Calculated properties

BaAsS2 (P21/c) by r2SCAN+rVV10 -> As–S nearest-neighbor distance 2.24 Å, Ba–S nearest-neighbor distance 3.10 Å
ScTiO3 (R-3) by r2SCAN+U (remark: has imaginary modes; without LO-TO splitting) -> ω_max(Γ) 637 1/cm